DFT results

Crystal, Space group, Case, Method, Remark, Result
CHOH adsorbed on Al/Rh-terminated RhAl(110), -, -, rev-vdW-DF2, -, shortest bond from adsorbate C to surface Rh 1.95 Å; C-H bond length within the adsorbate 1.10 Å; C-O bond length within the adsorbate 1.32 Å; O-H bond length within the adsorbate 1.00 Å
cubic diamond (C), -, "complex formed by the H interstitial and a substitutional Be impurity (H_i–Be_C), Cs geometry, charge q = -1", RPBE at r²SCAN's lattice, -, bond length H-C (at the defect) 1.164 Å; bond length Be-H (at the defect) 1.219 Å
"aqueous conversion of [Ga(C6H5O7)(OH)(H2O)2]⁻ (octahedral, singlet, ligand bound by 1 alcohol O and 2 carboxyl O, protonated at carboxyl O) to [Ga(C6H5O7)(OH)(H2O)]⁻ (trigonal bipyramidal, singlet, ligand bound by 1 alcohol O and 2 carboxyl O, protonated at carboxyl O)", -, "balanced by liquid water; ligand, in any protonation state: citrate", r²SCAN-D4/SMD//B3LYP-D4 with no outer waters, not checked against measurements, standard Gibbs energy change at 25 °C 3.5 kJ/mol
Rh2Si (011) surface, Pnma, "outer planes as cut: Rh2/Rh2/Rh2/Rh2 at depths of 0.0/0.9/1.3/2.2 Å, axes: 5.5 × 3.9 × 7.4 Å", rev-vdW-DF2, not checked against measurements, surface energy (at mid-range chemical potentials) 3.28 J/m²; surface energy (Si-poor limit) 2.95 J/m²; surface energy (Si-rich limit) 3.61 J/m²
elementary step SiHBr* + * → SiBr* + H* on Mo(321), -, -, harmonic transition-state theory on rev-vdW-DF2, "this method missed its lab check on barriers; the path may rise further; only an estimate, as no saddle converged", "log10 of the forward rate constant in s⁻¹ (200 °C) 9.7; log10 of the forward rate constant in s⁻¹ (300 °C) 10.4; log10 of the forward rate constant in s⁻¹ (400 °C) 10.8; log10 of the backward rate constant in s⁻¹ (300 °C, per site at unit coverages) 13.1"
CdS, P63mc, "Be on Cd's site at the I2 stacking fault on (0001), net charge 0 e", r²SCAN, not checked against measurements, "segregation energy (on the site nearest the fault plane, negative if bound) -0.006 eV; segregation energy (on the lowest site near the fault, negative if bound) -0.015 eV; change in the fault energy per 1% of sites (estimated for a dilute random solution) -0.6 mJ/m²"
Si44N62H26 supercell representing amorphous SiN:H with 20 at% H, -, "one Kr atom, in one cell's bottleneck window, ringed by 7 silicon and 7 nitrogen atoms, centered 1.42 Å from the nearest atom of the unperturbed matrix, closest approach 2.19 Å between krypton and hydrogen", r²SCAN+rVV10, not checked against measurements; the glass is a bond-switching model; bonds of the glass change, "barrier to permeation (highest point of the easiest path through the glass, relative to the free gas) 4.64 eV; barrier to diffusion (highest point of the easiest path through the glass, relative to the lowest site) 4.19 eV; zero-point correction to the barrier to permeation 0.03 eV"
GaInZnO4, R3m, As interstitial (As_i), r²SCAN, -, Bader charge of the As atom (defect charge +3) 1.72 e; Bader charge of the As atom (defect charge +1) 0.76 e